Simulation summary

intermetallic SrMg2InAl (I4mm) by optB88-vdW → density of states within about 0.2 eV of the Fermi level 0.528 states/eV per atom
MgCN2 (R-3m), +0.5% [0001] uniaxial strain by PBEsol → energy relative to the unstrained cell 0.252 meV/atom, uniaxial stress, positive in tension 1.717 GPa
SrTiF6 (strontium titanium fluoride) (R-3m) by PBEsol → energy of formation -3.64 eV per atom
MgBi2Te4 (magnesium bismuth telluride) (R-3m) by LDA → hole mass (harmonic mean over directions) 0.158 m_e
D0a TiCu3, -2% [010] uniaxial strain by PBEsol (remark: without LO-TO splitting) → top optical phonon 279 cm⁻¹
SbS2 (C2/m), -1% biaxial strain in the (001) plane by HSE06+D3(BJ) → lowest optical phonon at the zone centre (negative if imaginary) 50.13 cm⁻¹
Sr2TiAlO6 (Fm-3m) by HSE06 → theoretical band gap 0.00 eV
ZnAl2Se4 (P-42m), -0.75% uniaxial strain along [110] by PBEsol+U → theoretical band gap 2.05 eV [experiment: unstrained ZnAl2Se4 (I-4): band gap = 3.5 eV (single crystal, 298 K)]